DFT results

1. bismuth manganese vanadium oxide BiMn2VO7 (Cm), +2% (001) biaxial strain: PBE+U net spin moment 0.73 μB per atom